First-principles data

splitting of the silicon model compound SiF₃-SiH₂SiH₃ at the Si-Si bond by the HF₂⁻ anion in water, 3 additional explicit water molecules, 1 M etchant, associative mechanism by DLPNO-CCSD(T)/CBS//B3LYP-D4 plus ωB97M-V/SMD solvation (remark: this method missed its lab check) → activation free energy at 25 °C (largest rise from the reactants or any earlier minimum) 59.1 kJ/mol, log10(k_Eyring/s⁻¹) per bond at 25 °C with 1 mol/L etchant 2.4
aqueous reaction Y(OH)₂(H₂O)-OSi(OH)₃ + F⁻ (Y–O cleavage, Y silicate cluster model), 3 additional explicit water molecules, 1 M etchant, alternative to the lowest pathway found, incoming group binds to the metal first by ωB97M-V/C-PCM//B3LYP-D4 (remark: this method missed its lab check; the vibrations don't confirm a saddle; the metal has fewer neighbors than in many solids, so may react far more easily than its film; the metal may hold too few waters; ωB97M-V's barriers on metals are below measured ones; forms with a further bridge, which can be much lower, were left out) → activation free energy at 25 °C (largest rise from the reactants or any earlier minimum) 36.6 kJ/mol
breaking of the Si-N bond of the SiN_x model cluster Si(NH₂)₂(OH)-N(SiH₃)₂ by the H₃PO₄/H₃O⁺ pair in water, extra explicit H2O: 3, etchant: 1 mol/L, preassociated, mechanism: associative, path: alternative to lowest found by r2SCAN-D4/SMD//B3LYP-D4 (remark: this method missed its lab check; ωB97M-V's Si-N barriers are far below those from measured etch rates) → activation free energy at 25 °C (largest rise from the reactants or any earlier minimum) 35.3 kJ/mol
Si–Si bond cleavage in Si(SiH₃)₂F-SiH₃ (a cluster model of silicon) via acid hydrolysis with aqueous H₃O⁺, 3 additional explicit water molecules, 1 M etchant, associative mechanism by DLPNO-CCSD(T)/CBS//B3LYP-D4 plus ωB97M-V/SMD solvation (remark: this method missed its lab check; probably too high, as the hydronium must stay beside the bond) → activation free energy at 25 °C (largest rise from the reactants or any earlier minimum) 184.7 kJ/mol, log10(k_Eyring/s⁻¹) per bond at 25 °C with 1 mol/L etchant -19.6
peracetic-acid-mediated oxidation of the Si-C linkage of Si(OH)F₂-CH₃ (cluster model of low-k OSG) in water, explicit solvation by 3 extra waters, 1 molar etchant, oxidation in more than one elementary step by ωB97M-V/SMD//B3LYP-D4 (remark: this method missed its lab check; probably too high, as this functional overestimates saddles with a long O-O bond) → activation free energy at 25 °C (largest rise from the reactants or any earlier minimum) 134.3 kJ/mol, log10(k_Eyring/s⁻¹) per bond at 25 °C with 1 mol/L etchant -10.7, log_10 of the per-bond second-order Eyring rate constant (M⁻¹ s⁻¹) at 25 °C in the dilute limit -10.7
the aqueous cleavage of the Zr-O bond of Zr(OH)F2-OZr(OH)3 (a cluster model of ZrO2) by H2O2 (keeping its O-O bond), 3 further explicit waters, etchant at 1 mol/L, an alternative to the lowest path found, a path on which the metal first binds the new group by PBE0-D3(BJ)/SMD//B3LYP-D4 (remark: this method missed its lab check; the metal has fewer neighbors than in many solids, so may react far more easily than its film; the metal may hold too few waters; ωB97M-V's barriers on metals are below measured ones; forms with a further bridge, which can be much lower, were left out) → activation free energy at 25 °C (largest rise from the reactants or any earlier minimum) 59.2 kJ/mol
oxidation of SiH₂F-SiH₃ (a cluster analogue of silicon) at its Si-Si linkage by H₂O₂ plus NH₃ in aqueous media, 3 additional explicit waters, 1 M preassociated etchant, alternative (not the lowest) path, multistep oxidation by DLPNO-CCSD(T)/CBS//B3LYP-D4 plus ωB97M-V/SMD solvation (remark: this method missed its lab check) → activation free energy at 25 °C (largest rise from the reactants or any earlier minimum) 37.0 kJ/mol
aqueous Si–N hydrolysis (cluster: Si(NH₂)₃-NHBH₂, model for: SiBN, reagent: H2O, assisting species: H₃PO₄), 3 additional explicit water molecules, 1 M etchant, associative mechanism by ωB97M-V/SMD//B3LYP-D4 (remark: this method missed its lab check; probably overstates the barrier, as another protonated group would leave first; ωB97M-V's Si-N barriers are far below those from measured etch rates) → activation free energy at 25 °C (largest rise from the reactants or any earlier minimum, on or off the pathway) 95.8 kJ/mol, log10(k_Eyring/s⁻¹) per bond at 25 °C with 1 mol/L etchant -4.0